* HfZr3Mo4Si4 (Pm): AM05 (remark: doubtful: it includes the strain energy of another functional's geometry) energy relative to the composition-weighted average of HfMoSi and ZrMoSi in their Pnma forms 0.430 meV atom⁻¹